| Compound | Symmetry | Case | Theory | Remark | Result | lab value |
|---|---|---|---|---|---|---|
| GaBPAs | P3m1 | -2.4% biaxial strain in the (0001) plane | DFT (LDA) | - | volume 16 Å³/atom | - |
| Pb4SSeTe2 | Pmm2 | +1.6% biaxial strain in the (010) plane | DFT-PBEsol | doubtful: the gap is so narrow that the bands may be inverted | electron effective mass 0.12 m_e | - |
| LiBiO3 | R-3 | - | DFT-r2SCAN | doubtful | hole mass (harmonic mean over directions) 3.334 m_e | - |
| Hf4N4SO | Cm | - | SCAN | - | electron effective mass 1.12 m_e | - |
| AlInCu2O4 | Imm2 | (100) biaxial strain, ε = -3% | DFT-PBEsol | doubtful | hole mass (harmonic mean over directions) 2.569 m_e | - |
| CoNaO2 | Pmmn | - | mBJ | - | magnetic moment 0.5 μB/atom | - |
| Os6Al2C | P4/mmm | on the lattice of Fe6Al2C | DFT-PBEsol | - | mean distance to the nearest neighbour 2.146 Å; mean distance from the Os site to its first shell of neighbours 2.410 Å | - |
| AlCuAgPt | F-43m | at the lattice parameters of NiAgCuAl | DFT (LDA) | - | density of states within about 0.2 eV of the Fermi level 0.289 states/eV per atom; mean Fermi velocity 11.32 10⁵ m/s | - |
| MnSe | P63/mmc | - | DFT-r2SCAN | - | calculated band gap 0.6 eV | MnSe (NaCl type, Fm-3m): band gap = 2.5 eV |
| SnCdO2 | P4/nmm | at p = 3 GPa | rev-vdW-DF2 | - | volume 15 Å³/atom | - |
| Hg3CdS2Se2 | P3m1 | at p = 8 GPa | MACE-MPA-0 (machine-learned potential) | - | volume 25 Å³/atom | - |
| AlInN2 | Pmn21 | (001) biaxial strain, ε = -3% | DFT-PBE | - | electron effective mass 0.18 m_e | - |
| ZnGeO3 ilmenite | - | - | DFT-PBEsol | doubtful | mean distance from the Zn site to its 6 nearest neighbours 2.144 Å | - |
| hcp La | P63/mmc | - | PBEsol+SOC | doubtful | mean Fermi velocity 3.319 10⁵ m/s | - |
| Al2SbBi | P4mm | - | PET-OMat-S (machine-learned potential) | doubtful: it includes the strain energy of another functional's geometry | formation energy 0.1 eV/atom | - |
| Ti3NbSi4 | Pmmm | - | PET-OMAD-S (machine-learned potential) | - | volume 15 Å³/atom | - |